According to DFT-r2SCAN, CsRb2FeO3 (space group #12) has a net magnetic moment of 0.00 μB per atom.

At the PBEsol+D3(BJ) level, LiLaSn2O6 (space group #225) (remark: doubtful) shows a hole mass (harmonic mean over directions) of 1.203 m_e.

According to DFT (LDA), W2SSe3 (space group #156) has a calculated band gap of 0.75 eV.

According to DFT-r2SCAN, TiAlAs (space group #43) (+3.6% biaxial strain in (001), no Poisson relaxation) has a density of states within about 0.2 eV of the Fermi level of 0.349 states/eV per atom, an energy relative to the unstrained cell of 39.21 meV/atom and a mean in-plane stress, positive in tension of 10.36 GPa.

According to mBJ, In2GaAl2P5 (space group #8) ((001) plane strained biaxially by -3%) (remark: doubtful) has a hole mass (harmonic mean over directions) of 0.352 m_e.

According to optB86b-vdW, HfTi3O8 (space group #12) (+1.5% strain applied along the [001] axis) (remark: doubtful) has a mean electron effective mass of 0.97 electron masses.

According to DFT (LDA), Pt7NiGe2Si6 (space group #6) (+0.8% strain applied along the [100] axis) has a lattice constant a of 8.166 Å, a lattice constant b of 3.569 Å, a lattice constant c of 8.109 Å, a density of 12.24 g/cm³, a mean distance to the nearest neighbour of 2.391 Å and a shortest distance from Ni to its first shell of neighbours of 2.346 Å.

At the DFT-PBEsol level, MnCoPdNi (space group Pmm2) shows a net magnetic moment of 1.55 μB per atom.

At the DFT (LDA) level, Fe2Pt3PdNi2 (space group #25) (uniaxial ε_[001] = -2.4%, ε⊥ = 0) shows a density of states within about 0.2 eV of the Fermi level of 0.972 states/eV per atom, a spin polarisation near the Fermi level of -52.89 % and a largest spin moment on one atom of 3.085 μB.

According to DFT-r2SCAN, Pb3ZrSn2O9 (space group #25) (+1% biaxial strain in (001), no Poisson relaxation) has an energy relative to the unstrained cell of 2.974 meV/atom and a mean in-plane stress, positive in tension of 3.303 GPa.

At the PET-MAD-S 1.6 (machine-learned potential) level, Ba2ZrSi2O8 (space group #100) ((001) plane strained biaxially by -1.5%) shows an energy relative to the unstrained cell of 4.174 meV/atom and a mean in-plane stress, positive in tension of -2.903 GPa.

According to SevenNet-l3i5 (machine-learned potential), Pb2ZrTiO6 (space group P4/mmm) (started as P4/mmm) has a formation energy of -2.32 eV per atom.

At the DFT-PBEsol level, K3TaNb2O9 (space group #8) ((100) plane strained biaxially by -2%) shows an energy relative to the unstrained cell of 11.30 meV/atom and a mean in-plane stress, positive in tension of -7.315 GPa.

At the PET-OMAD-S (machine-learned potential) level, GeSi13 (space group #160) ((0001) plane strained biaxially by -1%) shows an energy relative to the unstrained cell of 2.459 meV/atom and a mean in-plane stress, positive in tension of -1.964 GPa.

At the RPBE level, PbHfH6 (space group #12) shows a formation energy of 0.13 eV per atom.

At the DFT-PBEsol level, PdCoSe2 (space group #166) shows a density of states within about 0.2 eV of the Fermi level of 0.899 states/eV per atom and a mean Fermi velocity of 2.422 10⁵ m/s.